{"compound": "bare (-111) surface of monoclinic ZrO2", "system": "surface Zr atom (bonded to 6 O, and to Cl of the adsorbate; 1.3 Å below the adsorbate-free surface's top heavy atom; one of 2 alike) beside reacted Cl2 (split into Cl (on O) and Cl (on Zr)), adsorbed at a surface density of 0.75 × 10¹⁴ per cm²", "method": "r2SCAN+rVV10", "remark": "other products may be lower", "shortest bond length Zr-O [Å]": 2.04, "longest bond length Zr-O [Å]": 2.23, "bond length Zr-Cl (to the adsorbate) [Å]": 2.58}